Calculated properties

When RhNi7 (Fm-3m) (ε_biax = -0.8% in the (001) plane) is calculated with PBEsol+DMFT, the largest lasting magnetic moment of any d shell in the paramagnetic regime is 0.407 Bohr magnetons, the maximum short-time (τ = 0) d-shell moment is 1.226 Bohr magnetons and the effective mass enhancement is 2.095.

When Ta2Mn3Al (Cmmm) (ε_biax = +2.4% in the (001) plane) is calculated with PBEsol+DMFT, the largest lasting magnetic moment of any d shell in the paramagnetic regime is 0.726 Bohr magnetons, the maximum short-time (τ = 0) d-shell moment is 1.986 Bohr magnetons and the effective mass enhancement is 1.689.

When NbW2Co4 (I4mm) (lattice fixed to that of NbW2Mo4) is calculated with PBEsol+DMFT, the largest lasting magnetic moment of any d shell in the paramagnetic regime is 1.805 Bohr magnetons and the maximum short-time (τ = 0) d-shell moment is 1.951 Bohr magnetons.

We ran PBEsol+DMFT on LiVSe2 (R3m) (ε_biax = -0.75% in the (0001) plane) and found that its largest lasting magnetic moment of any d shell in the paramagnetic regime is 0.121 Bohr magnetons and its maximum short-time (τ = 0) d-shell moment is 1.897 Bohr magnetons.

When BaCu3O4 (Cmmm) (uniaxial strain ∥ [001]: +2.25%) is calculated with PBEsol+DMFT, the largest lasting magnetic moment of any d shell in the paramagnetic regime is 0.463 Bohr magnetons, the maximum short-time (τ = 0) d-shell moment is 0.911 Bohr magnetons and the effective mass enhancement is 3.189.

When CaTiSeO6 (P-31c) is calculated with PBEsol+DMFT, the largest lasting magnetic moment of any d shell in the paramagnetic regime is 0.000 Bohr magnetons and the maximum short-time (τ = 0) d-shell moment is 1.142 Bohr magnetons.

We ran PBEsol+DMFT on Hf5Fe4Cu (P4/mmm) and found that its largest lasting magnetic moment of any d shell in the paramagnetic regime is 0.206 Bohr magnetons, its maximum short-time (τ = 0) d-shell moment is 1.663 Bohr magnetons and its effective mass enhancement is 1.202.

We ran PBEsol+DMFT on Mn2NiPdAl4 (Pmmm) (+4.5% equibiaxial strain in (001), other strain components zero) and found that its largest lasting magnetic moment of any d shell in the paramagnetic regime is 2.635 Bohr magnetons and its maximum short-time (τ = 0) d-shell moment is 3.020 Bohr magnetons.

When molybdenum iron boride (P4/mbm) (ε_biax = +2.4% in the (110) plane) is calculated with PBEsol+DMFT, the largest lasting magnetic moment of any d shell in the paramagnetic regime is 1.676 Bohr magnetons and the maximum short-time (τ = 0) d-shell moment is 2.246 Bohr magnetons.

When TlAgMnSnCl6 (R3) is calculated with PBEsol+DMFT, the largest lasting magnetic moment of any d shell in the paramagnetic regime is 4.856 Bohr magnetons and the maximum short-time (τ = 0) d-shell moment is 4.871 Bohr magnetons.

When CoTiRhSe4 (Cm) is calculated with PBEsol+DMFT, the largest lasting magnetic moment of any d shell in the paramagnetic regime is 1.629 Bohr magnetons and the maximum short-time (τ = 0) d-shell moment is 1.843 Bohr magnetons.

We ran PBEsol+DMFT on Mn3P (Cmcm) and found that its largest lasting magnetic moment of any d shell in the paramagnetic regime is 1.790 Bohr magnetons, its maximum short-time (τ = 0) d-shell moment is 2.567 Bohr magnetons and its effective mass enhancement is 3.987.

When IrNi11 (P-62m) is calculated with PBEsol+DMFT, the largest lasting magnetic moment of any d shell in the paramagnetic regime is 0.366 Bohr magnetons, the maximum short-time (τ = 0) d-shell moment is 1.061 Bohr magnetons and the effective mass enhancement is 2.091.

We ran PBEsol+DMFT on MnFe3C4 (Pmm2) (lattice fixed to that of MnFe3B4) (remark: doubtful: a control may not isolate what it is meant to, or may not be quite as described) and found that its largest lasting magnetic moment of any d shell in the paramagnetic regime is 1.376 Bohr magnetons and its maximum short-time (τ = 0) d-shell moment is 2.282 Bohr magnetons.

When FeSi-type chromium monogermanide (at a pressure of 6 GPa) is calculated with PBEsol+DMFT, the largest lasting magnetic moment of any d shell in the paramagnetic regime is 0.793 Bohr magnetons, the maximum short-time (τ = 0) d-shell moment is 2.130 Bohr magnetons and the effective mass enhancement is 1.816.

We ran PBEsol+DMFT on NbPtS2Se2 (Pm) and found that its largest lasting magnetic moment of any d shell in the paramagnetic regime is 0.156 Bohr magnetons, its maximum short-time (τ = 0) d-shell moment is 1.683 Bohr magnetons and its effective mass enhancement is 1.057.

When K2MnGeF6 (R-3) (ε_biax = -1% in the (0001) plane) is calculated with PBEsol+DMFT, the largest lasting magnetic moment of any d shell in the paramagnetic regime is 4.906 Bohr magnetons and the maximum short-time (τ = 0) d-shell moment is 4.915 Bohr magnetons.

We ran PBEsol+DMFT on VSn3Se8 (P-3m1) (ε_biax = -2.25% in the (0001) plane) and found that its largest lasting magnetic moment of any d shell in the paramagnetic regime is 1.249 Bohr magnetons, its maximum short-time (τ = 0) d-shell moment is 2.085 Bohr magnetons and its effective mass enhancement is 1.928.

We ran PBEsol+DMFT on PtNiGeSi (P4mm) and found that its largest lasting magnetic moment of any d shell in the paramagnetic regime is 0.000 Bohr magnetons, its maximum short-time (τ = 0) d-shell moment is 0.978 Bohr magnetons and its effective mass enhancement is 1.078.

When Ru2Ge3 (R-3c) (ε_biax = +0.5% in the (10-10) plane) is calculated with PBEsol+DMFT, the largest lasting magnetic moment of any d shell in the paramagnetic regime is 0.040 Bohr magnetons and the maximum short-time (τ = 0) d-shell moment is 1.420 Bohr magnetons.

When YFeSn (P4/nmm) (on the lattice of YFeGe) is calculated with PBEsol+DMFT, the largest lasting magnetic moment of any d shell in the paramagnetic regime is 0.670 Bohr magnetons, the maximum short-time (τ = 0) d-shell moment is 1.842 Bohr magnetons and the effective mass enhancement is 1.605.

When Ba3Mn2FeO9 (P3m1) (+0.75% biaxial strain in the (0001) plane) is calculated with PBEsol+DMFT, the largest lasting magnetic moment of any d shell in the paramagnetic regime is 3.826 Bohr magnetons and the maximum short-time (τ = 0) d-shell moment is 3.974 Bohr magnetons.

When Sr2VInAl2S8 (P-42m) is calculated with PBEsol+DMFT, the largest lasting magnetic moment of any d shell in the paramagnetic regime is 2.037 Bohr magnetons and the maximum short-time (τ = 0) d-shell moment is 2.305 Bohr magnetons.

We ran PBEsol+DMFT on V2MoSe6 (P-6m2) (uniaxial strain ∥ [11-20]: +2%) and found that its largest lasting magnetic moment of any d shell in the paramagnetic regime is 0.605 Bohr magnetons, its maximum short-time (τ = 0) d-shell moment is 1.869 Bohr magnetons and its effective mass enhancement is 1.637.

When Cr3Au5 (Cmmm) is calculated with PBEsol+DMFT (remark: not the ground state), the largest lasting magnetic moment of any d shell in the paramagnetic regime is 4.428 Bohr magnetons and the maximum short-time (τ = 0) d-shell moment is 4.499 Bohr magnetons.

We ran PBEsol+DMFT on FePt2Co6 (C2/m) and found that its largest lasting magnetic moment of any d shell in the paramagnetic regime is 2.130 Bohr magnetons and its maximum short-time (τ = 0) d-shell moment is 2.560 Bohr magnetons.

We ran PBEsol+DMFT on CoCuAs (F-43m) and found that its largest lasting magnetic moment of any d shell in the paramagnetic regime is 0.372 Bohr magnetons, its maximum short-time (τ = 0) d-shell moment is 1.465 Bohr magnetons and its effective mass enhancement is 1.537.

We ran PBEsol+DMFT on TaCoNiGa (P4/nmm) and found that its largest lasting magnetic moment of any d shell in the paramagnetic regime is 0.471 Bohr magnetons, its maximum short-time (τ = 0) d-shell moment is 1.457 Bohr magnetons and its effective mass enhancement is 1.643.

When Ni5Mn2Sb (I4/mmm) is calculated with PBEsol+DMFT, the largest lasting magnetic moment of any d shell in the paramagnetic regime is 3.426 Bohr magnetons and the maximum short-time (τ = 0) d-shell moment is 3.610 Bohr magnetons.

When RuRhCo (P3m1) is calculated with PBEsol+DMFT, the largest lasting magnetic moment of any d shell in the paramagnetic regime is 0.990 Bohr magnetons, the maximum short-time (τ = 0) d-shell moment is 1.732 Bohr magnetons and the effective mass enhancement is 1.933.

When MnNi7 (P4/mmm) is calculated with PBEsol+DMFT, the largest lasting magnetic moment of any d shell in the paramagnetic regime is 3.529 Bohr magnetons and the maximum short-time (τ = 0) d-shell moment is 3.689 Bohr magnetons.

When Ru2Pt3Ag3 (Pmm2) is calculated with PBEsol+DMFT, the largest lasting magnetic moment of any d shell in the paramagnetic regime is 0.869 Bohr magnetons, the maximum short-time (τ = 0) d-shell moment is 1.752 Bohr magnetons and the effective mass enhancement is 1.534.